First-principles data

[HSE06] single oxygen vacancy with an added NH unit near the amorphous HfO2/amorphous SiO2 heterointerface, distance from interface 1 into the amorphous HfO2: 1.2 Å (remark: one site in one model; the passivant doesn't stay bonded at the defect; includes a wider rearrangement of the stack; an unsure charge correction; its depth differs with its charge; this method missed its lab check): defect level (+6/+5) above E_V of a-HfO2 = 1.61 eV, defect level (+5/0) above E_V of a-HfO2 = 2.03 eV